Simulation summary

formula; theory; remark; result
Pnma CaMnO₃(001)/P3₁21 Te(101̄0) stack; r²SCAN+rVV10; -; "work of separation W_sep 0.65 J/m2; closest atomic contact across the interface 2.51 Å; interface dipole 0.51 eV"
Pm3̄m NiAl(110)/P3̄m1 CaMg₂Sb₂(0001) stack; r²SCAN+rVV10; this method failed a lab check: work of separation; work of separation W_sep 1.31 J/m2